According to r2SCAN with HSE06 band edges, a magnesium dopant on a scandium site (Mg_Sc) in ScAgBaS3 (Pnma) (growth conditions giving the lowest defect formation energy) (remark: further charges may be stable) has a formation energy with Fermi level at valence band top (charge -1) of 1.00 eV. According to r2SCAN with HSE06 band edges, an antimony-on-neodymium antisite (Sb_Nd) in NdBa2SbO6 (R-3) (growth conditions giving the lowest defect formation energy) has a formation energy with Fermi level at valence band top (charge -4) of 18.81 eV. At the r2SCAN with HSE06 band edges level, the antimony vacancy (V_Sb) in RhZrSb (F-43m) (growth conditions giving the lowest defect formation energy) shows a formation energy with Fermi level at valence band top (charge -3) of 6.96 eV. According to r2SCAN with HSE06 band edges, a nickel dopant on a copper site (Ni_Cu) in copper aluminum disulfide (P-4m2) (growth conditions giving the lowest defect formation energy) has a formation energy with Fermi level at valence band top (charge +1) of -0.44 eV, a formation energy with Fermi level at valence band top (charge 0) of 0.38 eV and a formation energy with Fermi level at valence band top (charge -1) of 2.52 eV.